Computed values

Task: estimate the transition-state theory on ωB97M-V//r2SCAN+rVV10 result for the reaction RuCpEt(CO)2 → Ru(C5H5)Et(CO)* + CO (RuCpEt(CO)2 = dicarbonyl(cyclopentadienyl)(ethyl)ruthenium) at a full inhibitor layer of acetic acid (bound by AcOH + NH2* → C2H3O2* + NH3; 4.3 per nm²), less one molecule per cell, on amorphous Si3N4 surface with 4.3 NH2 nm⁻² and 4.3 NH nm⁻² (1.16 nm² slab cell, gas phase at 10 Pa) (remark: not checked against measurements; an unconfirmed saddle; its edge-sharing tetrahedra may be unusually reactive; one patch of a glass that a learned potential made; the slab has a lower form; with estimated vibrations).
Answer: log10 of the rate constant of the reaction from the adsorbed state in s⁻¹ (250 °C) -6.2

Q: What does transition-state theory on optB88-vdW//r2SCAN+rVV10 give for the reaction O-H* + HfCp(NMe2)3 → O-Hf(NMe2)3* + CpH (HfCp(NMe2)3 = (cyclopentadienyl)tris(dimethylamido)hafnium) on amorphous SiO2 with 4.1 OH per nm² (1.45 nm² cell, gas at 10 Pa) (remark: r2SCAN+rVV10 missed its lab check on sticking probabilities; a lower path may exist; one patch of a glass that a learned potential made; the slab has a lower form; with estimated vibrations)?
A: The log10 of the rate constant of the reaction from the adsorbed state in s⁻¹ (250 °C) is -2.9.

Task: estimate the transition-state theory on rev-vdW-DF2//r2SCAN+rVV10 result for the reaction HfCp(NMe2)3 → Hf(C5H5)(NMe2)2* + NMe2* (HfCp(NMe2)3 = (cyclopentadienyl)tris(dimethylamido)hafnium) at a full inhibitor layer of butylamine (bound by BuNH2 → C4H10N* + ½ H2; 6.1 per nm²), less one molecule per cell, on bare W(110) (1.48 nm² cell, gas at 10 Pa) (remark: not checked against measurements; from a constrained structure, not a true saddle; with estimated vibrations).
Answer: log10 of the rate constant of the reaction from the adsorbed state in s⁻¹ (250 °C) -65.6

Q: What does transition-state theory on rev-vdW-DF2//r2SCAN+rVV10 give for the reaction [C5H14NSi]* + HfI4 → I* + [C5H14NSi]HfI3* at a full inhibitor layer of (dimethylamino)trimethylsilane (bound by SiMe3(NMe2) → SiC5H14N* + ½ H2; 1.9 per nm²) on clean Ru(0001) (1.57 nm² slab cell, gas phase at 10 Pa) (remark: not checked against measurements; an unconfirmed saddle; with estimated vibrations)?
A: The log10 of the rate constant of the reaction from the adsorbed state in s⁻¹ (250 °C) is 6.8.

Q: What does transition-state theory on optB88-vdW//r2SCAN+rVV10 give for the reaction O-H* + Ru(tmm)(CO)3 → O-Ru(CO)3(tmm·H)* (Ru(tmm)(CO)3 = tricarbonyl(trimethylenemethane)ruthenium) at a full inhibitor layer of aniline (bound by aniline + OH* → C6H6N* + H2O; 4.5 per nm²) on OH-terminated amorphous Al2O3 (7.2 OH nm⁻²) (1.11 nm² slab cell, gas phase at 10 Pa) (remark: not checked against measurements; from a constrained structure, not a true saddle; one patch of a glass that a learned potential made; the slab has a lower form; with estimated vibrations)?
A: The log10 of the rate constant of the reaction from the adsorbed state in s⁻¹ (250 °C) is -70.4.

Task: estimate the transition-state theory on ωB97M-V//r2SCAN+rVV10 result for the reaction BuPO3H2 → O2P(OH)Bu* + H* (by O-H scission; BuPO3H2 = butylphosphonic acid) on OH-terminated amorphous HfO2 (6.7 OH nm⁻²) (1.19 nm² slab cell, gas phase at 10 Pa) (remark: r2SCAN+rVV10 missed its lab check on sticking probabilities; a lower path may exist; one patch of a glass that a learned potential made; with estimated vibrations).
Answer: log10 of the rate constant of the reaction from the adsorbed state in s⁻¹ (250 °C) 12.7